Cs5HBr4 (I4/mmm), (110) surface, 10.7 Å film
functional: PET-OMat-S (machine-learned potential)
E_surf: 0.06 J/m2

LaScNi2Ga2 (P-3m1, #164), (10-10) face, 11.0 Å thick layer
functional: r²SCAN
E_surf: 1.70 J/m2

RbScTe2 (P6_3/mmc, #194), (11-20) face, 10.6 Å thick layer
functional: PBEsol
E_surf: 0.41 J/m2

HfVAu4 (P4/mmm), (110) surface, 4.9 Å film
functional: HSE06
remark: doubtful: it includes the strain energy of another functional's geometry
E_surf: 1.10 J/m2

IrCo2 (C2/m, #12), (100) face, 8.9 Å thick layer
functional: PET-OMat-S (machine-learned potential)
E_surf: 2.64 J/m2

ordered Mg0.5Zn0.5SiO3 (C2/c, #15), (001) face, 5.0 Å thick layer
functional: HSE06
E_surf: 1.22 J/m2

SrAuP (P63/mmc), (11-20) surface, 4.3 Å film
functional: PBEsol
E_surf: 0.92 J/m2

MgLa2Al (P4/mmm, #123), (110) face, 10.7 Å thick layer
functional: PET-MAD-S 1.6 (machine-learned potential)
E_surf: 0.84 J/m2

LiTlSe2 (I-42d), (110) surface, 8.4 Å film
functional: r²SCAN
E_surf: 0.36 J/m2

TiNb3CN3 (R3m, #160), (11-20) face, 6.2 Å thick layer
functional: PET-MAD-S 1.6 (machine-learned potential)
E_surf: 2.69 J/m2

LaCoPdSb2 (P4/nmm, #129), (110) face, 6.8 Å thick layer
functional: r²SCAN
E_surf: 1.03 J/m2

MgAgCu2 (I4/mmm, #139), (100) face, 9.6 Å thick layer
functional: PET-MAD-S 1.6 (machine-learned potential)
E_surf: 1.23 J/m2

LiBaGaP2 (C2/m, #12), (100) face, 10.8 Å thick layer
functional: PET-OMAD-S+D3(BJ) (machine-learned potential)
E_surf: 1.23 J/m2

Ru5Ni3 (P3m1, #156), (11-20) face, 5.3 Å thick layer
functional: PBEsol
E_surf: 3.30 J/m2

CdGa2SnO6 (C2/c, #15), (001) face, 8.3 Å thick layer
functional: LDA
remark: doubtful: it includes the strain energy of another functional's geometry
E_surf: 1.26 J/m2

Ta4SnC2As (P-6m2, #187), (11-20) face, 8.1 Å thick layer
functional: PBEsol
E_surf: 2.48 J/m2